Simulation summary

gadolinium polonide (GdPo) (P-6m2, No. 187) by r²SCAN+rVV10 → DOS at the Fermi level 0.13 per eV per atom
VFe₅Si₄ (P4/mmm, No. 123) by r2SCAN → DOS at the Fermi level 0.33 per eV per atom